First-principles data

## reaction Ta(NH2)Cp(CO)2* → Ta(NH2)Cp(CO)* + CO* on N-terminated ε-TaN(10-11)
r2SCAN+rVV10//rev-vdW-DF2 results
remark: the same calculation in rev-vdW-DF2 missed its lab check
forward activation barrier from the adsorbed reactant: 0.42 eV

## Zn and Zr co-doped wurtzite GaN (8.33% and 8.33% of cation sites, respectively), (0001) layer biaxially strained by +2%, one Ga40Zn4Zr4N48 quasirandom cell, no configurational averaging
r2SCAN+rVV10 results
mean Born effective charge of gallium at right angles to the c axis: 2.70 e
mean BEC of Ga along c: 2.82 e
mean Born effective charge of zinc at right angles to the c axis: 1.98 e
mean BEC of Zn along c: 2.13 e
mean Born effective charge of zirconium at right angles to the c axis: 3.78 e
mean BEC of Zr along c: 4.56 e

## Ta single atom + V_S(top) + V_S(bottom), nearest pair, in free-standing 1T-SnS2 monolayer
RPBE on r2SCAN+rVV10 geometries results
remark: not checked against measurements; a lower state that displaces an atom of the sheet isn't counted
through-sheet diffusion barrier from the deepest site: 0.56 eV

## a bilayer of α-In2Se3-type In2S3 (fourfold side up) on α-In2Se3-type In2S3 (fourfold side down) in AbBcA BaCcB stacking, at -2% biaxial strain, sites lettered from the bottom, anions in capitals
r2SCAN+rVV10 results
remark: not checked against measurements; a layer's own planes slip at some shifts, so it may keep its form only by symmetry
VBM with respect to the top-side vacuum level (at 0.17 of the way from Γ to M): -5.592 eV
fraction of the VBM state localized on layer 1 from the bottom: 50 %
fraction of the VBM state localized on layer 2 from the bottom: 50 %
vacuum-aligned CBM at the Gamma point (top-side vacuum reference): -4.056 eV
fraction of the CBM probability density in layer 1 from the bottom: 51 %
fraction of the CBM probability density in layer 2 from the bottom: 49 %

## amorphous Si2N2O, reaction Si-O + H2S → Si-SH + H-O of one molecule with one Si-O bond, at one 1.61 Å bond picked as typical, with the attacked Si bonded to 1 O and 3 N, and the leaving O to 2 Si at an angle of 163° to the bond
PBE0-D3(BJ) on r2SCAN+rVV10 geometries results
remark: the same calculation in r2SCAN+rVV10 missed its lab check on reaction energies; a learned potential made the glass; other bonds change too
net reaction energy E_rxn (reference: molecule in vacuum and empty glass matrix, negative values favorable): 2.56 eV

## gas-phase dissociation B(NH2)(NHtBu)2 → B(NHtBu)2 + NH2
PBE0-D3(BJ)//ωB97X-D3(BJ) results
remark: not checked against measurements
ΔE_diss(0 K): 4.98 eV

## hafnon (HfSiO4), interstitial H atom next to Hf-site La, charge +2, spin 1, about C1 symmetry, nucleus: H with 1 O at 0.99 Å and 1 La at 2.65 Å, part of the defect, 6.68 Å from the atom with the most spin
DD-PBE0 on HSE06 geometries results
remark: the defect's images may have set the spin's place
¹H Fermi contact coupling: -0.02 MHz
¹H anisotropic hyperfine constant b (A∥ = a + 2b): 0.17 MHz
Voronoi atomic spin population ρ: 0.000 electrons

## β-Si3N4(0001) (NH2: 6.0 nm⁻², NH: 6.0 nm⁻²), band of the antisymmetric Si-N stretch of N bonded to Hf and two Si (one mode per cell) at the reacting site after the step N-H* + N-HfCl3* → (N)2HfCl2* + HCl (earlier: HfCl4 binds at N-H and loses Cl as HCl), 1.5 nm² surface cell
r2SCAN+rVV10 results
remark: not checked against measurements; the product may have lower forms
absolute IR intensity A per cell (E-field perpendicular to the surface): 51 km/mol

## w-AlN, Al-site Y next to Al-site Hf, charge -1, spin 1, about Cs symmetry, nucleus: Al with 4 N at 1.88 to 1.90 Å, 5.44 Å from the atom with the most spin, mean of 2 alike
DD-PBE0 on HSE06 geometries results
remark: the isotropic part lacks core polarization
isotropic ²⁷Al HFCC: 7.27 MHz
²⁷Al anisotropic hyperfine constant b (A∥ = a + 2b): 0.43 MHz

## Ge(100)-(2×1) slab with one OH at the same end of every dimer in a row and one H at the opposite end, C atom (in C9H21O3Ti; bonded to 3 H and C; one of 6 alike) of the adsorbed product of the step O-H* + Ti(OiPr)4 → O-Ti(OiPr)3* + iPrOH, surface concentration Γ = 0.78 nm⁻²
PBEsol ΔSCF on r2SCAN+rVV10 geometries results
remark: not checked against measurements; the product may have lower forms
core-level C 1s binding-energy shift (relative to C bonded to 3 H and C in gaseous Ti(OiPr)4): -0.70 eV

## 3C-GaP, interstitial H atom next to the P vacancy, charge +1, spin 1/2, about Cs symmetry, nucleus: Ga with 4 P at 2.36 Å, 3.86 Å from the atom with the most spin
DD-PBE0 on HSE06 geometries results
remark: this charge is never the stable one
Voronoi atomic spin population ρ: 0.021 electrons

## Mo(110) surface with a 1/2 ML (2×1) oxygen overlayer in threefold sites, C atom (in C2H6In; bonded to 3 H and In; one of 2 alike) of the adsorbed product of the step InMe3 → InMe2* + Me*, surface concentration Γ = 0.89 nm⁻²
PBEsol ΔSCF on r2SCAN+rVV10 geometries results
remark: its lab check passed, but had no case like this; the product may have lower forms
C 1s BE (vs. EF, one-point calibration to experiment): 284.15 eV

## fluorinated ZnO(10-10) in the wurtzite structure, 11.9×10¹⁴ F/cm², ligand transfer F* + Al(NMe2)3 → NMe2* + AlF(NMe2)2, which hands NMe2 to a top Zn atom (originally bonded to 4 F and 1 O), 1.34 nm² supercell
rev-vdW-DF2//r2SCAN+rVV10 results
remark: not checked against measurements; its electronic state is in doubt; the surface is metastable, as it has a lower form
adsorption energy of the reactant in the initial state, negative when bound: -2.36 eV
final-state energy before desorption, relative to the separated reactants: -2.49 eV
E_des of the gaseous product: 1.36 eV

## W self-diffusion along the Σ11 (332)[1-10] symmetric tilt grain boundary in bcc W
PBEsol results
remark: the same calculation in r2SCAN missed its lab check
energy required to form a W vacancy: 2.06 eV
E_f(W_i): 2.84 eV

## bare Ru(0001), ordered monolayer of the amine C18H39N (R-NH2 → RNH2*, R = octadecyl), 5.29 molecules per nm², 1 per cell
BEEF-vdW on rev-vdW-DF2 geometries results
remark: this kind of calculation missed its lab check; such changes were mostly too negative
coating-induced work function change: -3.12 eV

## a-InGaO (In:Ga = 1:5), O atom (bonded to 3 Ga; 2.87 Å from the defect) at an O vacancy (charge 0; the missing O was bonded to 3 Ga; nearest metals Ga at 1.4 Å, Ga at 1.7 Å, Ga at 2.1 Å, Ga at 3.1 Å and Ga at 3.6 Å)
r2SCAN results
remark: not checked against measurements; a learned potential made the glass; with the core hole its sign may differ
ΔEB(O 1s, initial state) with respect to the pristine-film O average: 0.55 eV
initial-state contribution to the O 1s binding energy shift, referenced to the same atom with no defect present: 0.02 eV